Calculated properties

[r2SCAN] Ni2VTe3 (space group P21/m): elongation of the equilibrium crystal shape = 1.22, flatness of the crystal's equilibrium form = 9.42, Wulff area ratio A_{hkl}/A_total for the dominant form = 83 %
[r2SCAN] RbSm2CuSe4 (space group Cmcm): enthalpy of formation = -1.8 eV atom⁻¹
[HSE06] Hf2TiO6 (space group Pbcn): computed Eg = 5.2 eV
[r2SCAN] monoclinic Gd2W3O12: average volume per atom = 14 Å^3/atom
[r2SCAN (on a learned potential's structures, which DFT didn't relax again where its forces were small, with any size correction from that potential's own relaxations)] rutile TiO2 (space group P42/mnm): Em (Cu_i, lowest-barrier path) = 0.063 eV
[r2SCAN] Ag4Al3 (space group Immm): modulus of rigidity (G) = 38 GPa, Young's modulus = 102 GPa
[HSE06] SrBrCl (space group Pnma): computed Eg = 5.9 eV
[r2SCAN] Gd2SbO2 (space group I4/mmm): average volume per atom = 20 Å^3/atom
[HSE06] ZnBe2Te3 (space group Cc): net magnetic moment μ = 0.0 μ_B/atom
[r2SCAN] Pb3ZrTi2O9 (space group Pmm2): mass density = 7.75 g cm⁻³, energy above the convex hull of competing phases = 23 meV atom⁻¹, cohesive energy (E_coh) = 5.86 eV atom⁻¹
[r2SCAN+rVV10] Ag3SiSe4 (space group I-42m): mass density = 5.63 g cm⁻³, energy above the convex hull of competing phases = 54 meV atom⁻¹, cohesive energy (E_coh) = 3.37 eV atom⁻¹, DOS(EF) = 0.96 per eV per atom
[r2SCAN] η-Ta2N3 (space group Pnma), (100) surface, slab: large: r²SCAN adsorption energy of NH3 = -1.24 eV
[r2SCAN+rVV10] InGa3O6 (space group P-1): modulus of rigidity (G) = 70 GPa, Young's modulus = 184 GPa
[r2SCAN+U] pyrochlore Lu2V2O7: bulk modulus B = 219 GPa
[r2SCAN] RbPt5Ge2 (space group Immm): average volume per atom = 18 Å^3/atom
[HSE06] Mg4PdAl3Cr4S16 (space group P2/m): computed Eg = 0.8 eV